First-principles data

Calculations on one Cl2 molecule in amorphous SiO2 with one OH group per six Si atoms (Si36O75H6 model) (at the migration bottleneck of one glass model, centred 0.73 Å from the nearest atom before gas insertion, tightest contact 2.31 Å from guest Cl to host H) with r2SCAN+rVV10 (remark: not checked against measurements; the glass is a bond-switching model) yield a permeation barrier (highest point on the lowest-barrier path through the glass, relative to the free gas) of 0.88 eV, a percolation barrier for diffusion through the glass, measured from the deepest site of 1.33 eV and a zero-point energy correction to the permeation barrier of 0.03 eV. Calculations on Y on Hf's site in HfC (space group Fm-3m) (rich limits set by the pure elements or spontaneous vacancies, ignoring other compounds) with r²SCAN (remark: not checked against measurements) yield an Y impurity formation energy in the Hf-rich limit, referenced to bulk Y of 1.33 eV and an Y impurity formation energy in the C-rich limit, referenced to bulk Y of -0.12 eV. With optB86b-vdW on r2SCAN geometries, we obtain for Ag migration by the vacancy mechanism in TiTaN2 (space group I41/amd) (an ordered alloy, on N's site, paired with a vacancy of N) (remark: not checked against measurements; activation energies built on it missed their lab check) an activation energy for migration in the [010] direction of 2.88 eV, an upper limit on the migration energy for diffusion in all three dimensions of 3.00 eV and a highest saddle-point energy for solute jumps, relative to the most stable solute–vacancy pair of 2.00 eV. Calculations on Co_3/α-cristobalite SiO2(101) with 4.9 single Si–OH groups per nm² (not reacted with the substrate) with GGA-PBEsol (remark: the same calculation in r2SCAN+rVV10 missed its lab check; may include a change of the surface itself; rests on an intact structure that is metastable against reacting with the surface) yield an energy of the heaped or upright form relative to the flat-lying form of -0.14 eV. Calculations on Ni_Ti in rutile TiO2 (space group P42/mnm) (charge +2, spin 1, about Cs symmetry, nucleus: Ni with 6 O at 1.85 to 1.87 Å, part of the defect, 1.86 Å from the atom with the most spin) with DD-PBE0 on HSE06 geometries (remark: not checked against measurements; a lower, rearranged state exists; the ground state is unsure; the sign means little, as η is near 1) yield a ⁶¹Ni quadrupole coupling constant of -5.18 MHz. Calculations on a recoiling S atom in WS2 (2H polytype, bonded to 3 W, 150-atom cell at 0 K, at r2SCAN+rVV10's lattice, kicked along [-0.11 -0.89 1 -0.55], 104° from pointing at a bonded neighbour, on a line that passes 1.1 Å from the S atom 4.7 Å ahead) with r2SCAN molecular dynamics (remark: not checked against measurements; from the kinematics of one head-on collision with a free atom) yield a minimum incident Xe ion energy to transfer the threshold displacement energy (any surviving defect) of 23.8 eV and a minimum incident electron energy to transfer the threshold displacement energy (any surviving defect) of 185 keV. With HISS, we obtain for an O-vacancy defect near the Hf0.5Zr0.5O2(100) (orthorhombic)/Al2O3 (amorphous) interface (4.2 Å into the amorphous Al2O3 from interface 1, at a site bonded to 3 Al, Fermi level at the VBM of orthorhombic Hf0.5Zr0.5O2, against O2 molecules) (remark: one site in one model; not checked against measurements) an E_f (q = +1) of 2.70 eV and an E_f (q = 0) of 7.02 eV. Calculations on a Cl atom (bonded to Al of the surface) of intact adsorbed SiH3Cl on clean α-Al2O3(0001) slab (areal coverage of 0.73 per square nanometer) with PBEsol ΔSCF on r2SCAN+rVV10 geometries (remark: its lab check passed, but had no case like this; partly dissociated, with a bond stretched by over 18%; at best metastable, as a reacted form is lower; a bond of the surface opens) yield a Cl 2p3/2 binding energy (referenced to the vacuum level of the adsorbate-free surface, calibrated to one measured line) of 204.46 eV. With ωB97M-V/SMD//B3LYP-D4 with no outer waters, we obtain for the aqueous [Ge(C2H3NO2)(OH)4]²⁻ ion (octahedral, singlet, ligand bound by 1 O on N and 1 carbonyl O; ligand, in any protonation state: acetohydroxamate) a Wiberg bond order from Ge to the ligand's O on N of 0.53, a WBO(Ge–O, ligand carbonyl) of 0.42, a lowest Ge–OH Wiberg bond index of 0.55 and a max. WBI(Ge–OH) of 0.59. Calculations on an added Mo atom in a-As2Se3 (q = +1, average of the lowest-energy sites of the cells) with r²SCAN (remark: this method missed its lab check; a learned potential made the glass; the guest binds to a flaw of the glass in some cells) yield a d_min(Mo–X), X = any neighbouring atom of 2.34 Å. With PBEsol on r2SCAN geometries, we obtain for an added Sn atom in a-Si4O5N2 (net charge +1, Fermi energy at midgap, cell average over ground-state sites) (remark: not checked against measurements; a learned potential made the glass; charge or spin leaves the guest in some cells) a formation energy in the Sn-rich limit (bulk Sn reference) of 1.75 eV and a solution energy relative to a free Sn atom of -1.82 eV. With optB88-vdW//rev-vdW-DF2, we obtain for CH3CH2I* → C2H5* + I* on Mo(110) precovered with 2.9 (CH3)3CN/nm² (lateral cell area: 1.75 nm²) (remark: the same calculation in rev-vdW-DF2 missed its lab check on clean surfaces' barriers) an activation energy from the adsorbed reactant of 0.31 eV and a reverse reaction barrier with respect to separately adsorbed products of 2.23 eV. With GGA-PBEsol, we obtain for the band of the bend of OH bonded to two Hf (the 2nd highest in wavenumber of 3 such; one mode per cell) at the reacting site before the step O-H* + SiMe3(NMe2) → O-SiMe3* + HNMe2 on amorphous HfO2 with 6.7 OH per nm² (1.2 nm² cell) (remark: not checked against measurements; one small patch, and a learned potential made the glass) an infrared intensity I_⊥ (per cell, field perpendicular to the surface plane) of 9.4 km/mol. Calculations on the gas-phase dissociative ionization e⁻ + BMe2(CH2SiMe3) → BMe2⁺ + CH2SiMe3 + 2 e⁻ with CCSD(T)//ωB97X-D3(BJ) (remark: not checked against measurements) yield a thermodynamic threshold (T = 0 K) of 10.58 eV. With HSE, we obtain for F interstitial in amorphous In-Zn-O (In:Zn = 1:2) (site where it relaxes to a fluoride ion in the -1 charge state, F coordinated to two In (2.21, 2.23 Å) and one Zn (2.33 Å), Fermi level at the CBM, referenced to ½F2) (remark: a learned potential made the glass; not checked against measurements; one site in one model) an E_f (q = -1) of -2.95 eV. Calculations on an ordered monolayer of the alkene C8H3F5 (Si-H* + R-CH=CH2 → Si-CH2CH2R*, R = pentafluorophenyl) on H-passivated Si(111) surface with one H per top-layer Si (3.13 × 10¹⁴ molecules/cm², 2 per cell) with optB88-vdW on rev-vdW-DF2 geometries (remark: this kind of calculation missed its lab check; such changes were mostly too negative) yield a ΔWF upon coating (vacuum-level offset, band bending not included) of 0.92 eV. With ωB97X-D3(BJ), we obtain for the transition state of the gas-phase oxidative addition Ru(acac)2(CO) + HI → RuH(acac)2I(CO) (singlet path, step 1 of 2; acac: acetylacetonate) an imaginary-mode wavenumber (magnitude) of 556 1/cm and a net Hirshfeld charge on the first reactant moiety of -0.13 e. Calculations on the ligand transfer F* + BCl3 → Cl* + BFCl2, which hands Cl to a top Al atom (originally bonded to 5 F; already with 2 Cl in place of as many F) on alpha-AlF3 (01-12), 5-fold coordinated site (A = 1.92 nm² per surface cell) with rev-vdW-DF2//r2SCAN+rVV10 (remark: not checked against measurements) yield an energy of adsorption before the reaction step (negative if bound) of -0.85 eV. With PBEsol ΔSCF on r2SCAN+rVV10 geometries, we obtain for a surface Ir atom (bonded to O and 9 Ir, and to C and Co of the adsorbate; 1.2 Å below the adsorbate-free surface's top heavy atom) beside intact adsorbed Co(CO)3(NO) on Ir(111) with a quarter monolayer of O adsorbed at fcc hollows in a (2×2) pattern (areal coverage of 0.98 per square nanometer) (remark: its lab check passed, but had no case like this; partly dissociated, with a bond stretched by over 18%; at best metastable, as a reacted form is lower) an Ir 4f7/2 core-level binding energy (CLBE, Fermi-level reference, aligned to one measured peak) of 60.90 eV and a binding energy offset of the iridium 4f7/2 photoemission peak from the substrate's own peak of 0.10 eV. Calculations on an O atom (bonded to O and In of the surface) of adsorbed atomic O on clean bixbyite In2O3(111) surface (areal coverage of 0.56 per square nanometer) with r2SCAN on r2SCAN+rVV10 geometries (remark: a bond of the surface opens) yield an atoms-in-molecules (AIM) charge on O in the ground state of -0.59 e, a Bader charge on core-ionised O, counting the hole's positive charge of -0.32 e and a number of electrons gained by the adsorbate on core-hole formation from Bader analysis, which overestimates the charge transfer of 0.73. Calculations on the recoil ejection of AlH from the surface of initially bare Al(111), then modified (added H: 1.2 per nm²) (kick along the outward normal to the group AlH as a whole, which has 9 Al-Al and 2 H-Al bonds to the surface and whose Al lies 0.86 Å below the highest atom, 0.83 nm² cell at 0 K, one trajectory after a recoil of 4.734 eV, the departing fragment being the kicked atoms with any ligands that hung on them, less any that have broken away) with r2SCAN molecular dynamics yield a magnetic moment within the departing fragment's atomic spheres at 80.79 fs of 0.00 μ_B, a magnetic moment within the departing fragment's atomic spheres at 99.16 fs of 0.08 μ_B and a magnetic moment within the departing fragment's atomic spheres at 122.45 fs of 0.11 μ_B. Calculations on AbC/BcA-stacked SnSSe over ZrSe2 (Se, Sn and S planes from the bottom up) (stacking order: bottom → top, anions: uppercase, in-plane lattices: strained to match) with HSE06-D3(BJ) on r2SCAN+rVV10 geometries (remark: not checked against measurements; sensitive to the layer spacing, which this method didn't relax) yield a relative energy with respect to AbC AbC stacking of 26.01 meV per unit cell. Calculations on Cl diffusing outward at the Ti(0001) surface (absorbed Cl (up to 2.15 Å deep) to adsorbed, each in its lowest-energy site, 1.9 atoms/nm²) with BEEF-vdW + harmonic transition-state theory on rescaled rev-vdW-DF2 geometries and vibrations (remark: not checked against measurements; magnetic, but relaxed without spin) yield a decadic logarithm of the 200 °C rate coefficient in s⁻¹ of 11.9, a decadic logarithm of the 300 °C rate coefficient in s⁻¹ of 12.1 and a decadic logarithm of the 400 °C rate coefficient in s⁻¹ of 12.2. With r2SCAN+rVV10//rev-vdW-DF2, we obtain for the reaction chd* → cyclo[CH2CHCHCHCHCH]* + H* on Ru(0001) precovered with 1.9 (MeCp) per nm² (1.59 nm² cell, chd: 1,3-cyclohexadiene) (remark: the same calculation in rev-vdW-DF2 missed its lab check on clean surfaces' barriers; the clean surface's cell may differ in width) a ΔE_a,app (covered − clean), with gas-phase reference states of 0.66 eV. With r²SCAN, we obtain for Sb-substituted anatase TiO2 (I41/amd) ([Sb] = 9.1×10²⁰ cm⁻³, 3.12% of Ti sites) (neutral dopants in a periodic supercell, undoped r2SCAN lattice parameters, without SOC) (remark: not checked against measurements) a number of free electrons per dopant atom of 1. Calculations on the SiH3Cl/monoclinic ZrO2(-111) adsorption system, bare surface (coverage 0.75 per nm², reacted: split into SiH3 (on O) and Cl (on Zr), 1 Si-Cl bond opened) with ωB97M-V//r2SCAN+rVV10 (remark: not checked against measurements; other products may be lower) yield an energy of reactive adsorption from the gas phase, negative for exothermic adsorption of -2.46 eV. With r²SCAN, we obtain for TaAl3 (space group I4/mmm) (D022 structure, in shear on (110) along [1-10], other stresses relaxed) (remark: not checked against measurements; approximate; only a few wavevectors were tested) a true stress at the onset of the first instability (soft phonon mode) of 11.1 GPa and a critical engineering shear strain γ_c for the first lattice instability of 16.4 %. Calculations on a Si vacancy near the interface of SiO2 on 4H-SiC(1-100) (5.6 Å into the 4H-SiC from interface 2, at a site bonded to 4 C, Fermi level at the VBM of 4H-SiC, against Si) with HISS (remark: one site in one model; the defect moves or rebonds away from this site; not checked against measurements) yield an E_f (q = +2) of 4.08 eV, an E_f (q = +1) of 5.54 eV and an E_f (q = 0) of 7.97 eV. Calculations on the aqueous-phase H2O2 oxidation of the Si(OH)3-Si(SiH3)3 cluster model of Si at its Si-Si bond (3 additional explicit water molecules, 1 M etchant, stepwise oxidation) with PBE0-D3(BJ)/SMD//B3LYP-D4 (remark: this method missed its lab check) yield a Gibbs free energy barrier at 25 °C (largest rise from the reactants or any preceding minimum) of 80.4 kJ/mol and a log10 of the per-bond transition state theory rate in s⁻¹ at 25 °C in 1 M etchant of -1.3. With r2SCAN on r2SCAN+rVV10 geometries, we obtain for a free-standing wurtzite (P6_3mc) GaN(0001) slab with 6 cation layers ((2×2) surface cell of 35 Å², Cl⁻ added to the positive face and H⁺ to the negative face, 2 of each) (remark: not checked against measurements; unsure, as the film's gap is nearly or fully closed in r2SCAN+rVV10; includes the effect of the field from its faces' net charge) a slab energy in excess of the bulk crystal and free HCl at 0 K, divided by the total area of both surfaces of 0.793 J/m^2, an energy relative to bulk wurtzite (P63mc) and isolated HCl at 0 K of 145.0 meV per cation and an adsorption energy ΔE_ads of HCl on the bare slab, normalized per pair of surface charges added (negative if stabilizing) of -5.489 eV. Calculations on a free-standing (111) slab, 0.43 nm thick, of Al1 Os1 (space group Pm-3m) (conduction along [10-1] at 300 K, 5 layers of atoms, each face ending in aluminum) with r²SCAN (remark: not checked against measurements; magnetic here, unlike the bulk, perhaps spuriously; functionals differ widely on its moments) yield a width-normalized ballistic conductance at ΔE_F = -0.2 eV of 3.55 G₀/nm, a width-normalized ballistic conductance at ΔE_F = -0.1 eV of 4.19 G₀/nm, a width-normalized ballistic conductance at ΔE_F = +0.1 eV of 5.82 G₀/nm and a width-normalized ballistic conductance at ΔE_F = +0.2 eV of 5.26 G₀/nm. With r2SCAN on HSE06 geometries, we obtain for Rh_Hf in ordered Hf0.5Zr0.5O2 (space group Pc) (polar orthorhombic phase, Hf and Zr in alternate (001) planes, charge +1, spin 1, about C1 symmetry, nucleus: O with 1 Rh at 2.04 Å, 2 Zr at 2.14 to 2.27 Å and 1 Hf at 2.40 Å, 2.04 Å from the atom with the most spin) a nuclear quadrupole coupling constant of ¹⁷O of -4.91 MHz and a local spin population from Voronoi analysis of 0.081 electrons.